First-principles data

1. Ga3Se in No. 166: r2SCAN+rVV10 bulk modulus 59 GPa
2. LaMg3Rh in No. 11: r2SCAN meta-GGA bulk modulus 48 GPa
3. La3Mn4Sn4 in No. 71: r2SCAN meta-GGA bulk modulus 66 GPa
4. La2Cu2Al in No. 71: r2SCAN meta-GGA bulk modulus 56 GPa